Crystal, Symmetry, lab value, Method, Remark, Result
Co1 K1 Ni2 O6, "P3̄1m, No. 162", -, r2SCAN+U, -, ω_max(Γ) without LO-TO splitting 688 cm^-1; Raman shift of the most intense peak 618 cm^-1; differential Raman cross-section per unit volume of the most intense peak above 50 cm⁻¹ 6280.6 10⁻⁹ per cm and steradian; differential Raman cross-section per unit volume summed over all non-LO lines above 50 cm⁻¹ 9116.7 10⁻⁹ per cm and steradian; area of the strongest Raman peak normalized to the total area above 50 cm⁻¹ (LO phonons omitted) 69 %
sinoite (disilicon dinitride oxide), -, "density = 2.84 g/cm³ (sinoite, calculated from X-ray cell)", r2SCAN, -, volumetric mass density 2.80 g/cm^3; decomposition energy (negative if stable) -26 meV per atom; crystal binding energy relative to isolated atoms 6.18 eV per atom
Ac1 I1 S1, "P4/nmm, No. 129", -, r2SCAN, -, me* 0.45 m_e
Pd1 Si1 Y1, "Pnma, No. 62", -, "a learned potential, at 300 K with vibrations, on a structure that the potential relaxed and DFT didn't", -, mean atomic volume at T = 300 K from a machine-learned force field with lattice vibrations 18.57 A^3/atom
gold(I) bromide, "P4₂/ncm, No. 138", -, "a calculation of effective masses (r2SCAN on HSE06+D3's structure, without spin-orbit coupling)", -, "minimum directional electron effective mass 0.62 m_e; m*e along the heaviest axis 1.18 m_e; m*_DOS,e 1.04 m_e; interband spacing to the next-higher band at the electron band edge 0.94 eV; minimum energy separation to the next conduction band for states near the CBM 0.39 eV; avg. mh* 0.70 m_e"
F6 Mo1 Na1, "C2/m, No. 12", -, r2SCAN+U, the magnetic order is undecided, maximum local magnetic moment 0.53 μB; magnetization 0.09 T; ferromagnetic stabilization energy relative to the lowest competing magnetic order 0.0 meV per magnetic atom
Tl2MgSe4, I-4, -, HSE06, -, calculated band gap Eg 1.32 eV
Hg2 O7 S2, "C2/c, No. 15", -, r2SCAN+rVV10, -, E_f -1.13 eV per atom
Sr3SnSeS3, Cm, -, "a calculation of effective masses (r2SCAN on HSE06's structure, without spin-orbit coupling)", -, "avg. mh* 0.17 m_e; m*_DOS,e 0.50 m_e; minimum directional electron effective mass 0.07 m_e; m*e along the heaviest axis 1.08 m_e; interband spacing to the next-higher band at the electron band edge 0.18 eV; m*_DOS,h 0.18 m_e"
K2 Pd1 Te2, "Immm, No. 71", -, "r2SCAN, of the electrons alone", -, optical birefringence 1.360; index of refraction (n) 2.656
N4O9, Amm2, -, r2SCAN+D4, -, volume per atom 15.4 A^3/atom
MgI2O4F4, C2/m, -, r2SCAN, -, volume per atom 15.2 A^3/atom